| Compound | Space group | System | Theory | Calculated band gap [eV] | expt. |
|---|---|---|---|---|---|
| RbZnCdBO3Cl2 | R3 | at 0.5 GPa | PBEsol | 3.14 | - |
| HfZr₂Pt₄Bi₄ | Aem2 | - | PBEsol | 0.28 | - |
| Sn₂VS₃Te₃ | P3m1 | - | HSE12 | 0.00 | - |
| SnZnSSe | P3m1 | (0001) biaxial strain, ε = +3% | LDA | 0.40 | - |
| scandium thiophosphate | P1̄ | (001) biaxial strain, ε = -1.5% | HSE06+D3(BJ) | 2.78 | - |
| TiCrP | P6̄2m | +2.4% (0001) biaxial strain, out-of-plane dimension fixed | MS-B86bl | 0.00 | - |
| CsPbInBr₅Cl | P1 | at 3 GPa | HSE06 | 3.42 | - |
| AgAlSTe | I212121 | - | PBEsol | 0.95 | - |
| Ti₃STe₅ | P3m1 | - | LDA | 0.00 | - |
| Ga5Al3Se5S3 | P3m1 | +0.75% uniaxial strain along [1-100] | TASK | 1.83 | - |
| Na₂LiMnH₆ | P3̄m1 | - | PBEsol | 0.00 | - |
| Hg₅Al₂ | I4/mmm | at 2.5 GPa | PBEsol+SOC | 0.00 | - |
| HfTaSnTe6 | P3m1 | +3% uniaxial strain along [11-20] | r²SCAN+rVV10 | 0.00 | - |
| Cd₂HgZnS₄ | P1 | - | LDA | 0.52 | - |
| Hf₂TiSe₃Te₃ | P3m1 | - | HSE12s | 0.00 | - |
| PtMo2Se4Te2 | P-6m2 | - | HSE06+D3(BJ) | 0.00 | - |
| CaIn₂BaCl₆ | R3 | - | HSE06 | 4.57 | - |
| Mg₂GdCu | I4/mmm | in the Mg₂GdAg lattice | HSE12s | 0.00 | - |
| BeHg₃S₄ | P4̄3m | - | GW (G₀W₀@r²SCAN) | 1.25 | - |
| R-phase NiTi | P3̄ | -0.5% [0001] uniaxial strain | HSE06 | 0.00 | unstrained NiTi (austenite, Pm-3m): band gap 0 eV (metallic, no gap) |
| C₂₅H₂₃NS | C2 | - | DD-r²SCANH | 3.72 | - |
| InGa₃Te₄ | R3m | - | rev-vdW-DF2 | 0.00 | - |
| Hf2TeSH2Br2 | Pm | - | DD-RSH-CAM | 2.42 | - |
| Sr₂SiCN₄ | C2/m | (001) biaxial strain, ε = -0.8% | r2SCAN | 1.70 | - |